Calculated properties

- monoclinic Zr4GeBi7 in #6: DFT (r2SCAN) mean distance from the Bi site to its first shell of neighbours 3.175 Å
- monoclinic Bi2CuSn in #6: DFT-PBEsol mean distance from the Bi site to its first shell of neighbours 3.644 Å
- monoclinic Bi2TaPO8 in #8: DFT-PBE mean distance from the Bi site to its first shell of neighbours 2.457 Å
- monoclinic MnBiTe3 in #12: rev-vdW-DF2 mean distance from the Bi site to its first shell of neighbours 3.071 Å
- Bi2SSeTe in R3m: PBE+D3(BJ) (remark: doubtful: the result may have an error that comes from the set-up or the analysis) mean distance from the Bi site to its first shell of neighbours 2.954 Å
- monoclinic Pd3Cd3Bi2 in #6: DFT-PBEsol mean distance from the Bi site to its first shell of neighbours 3.009 Å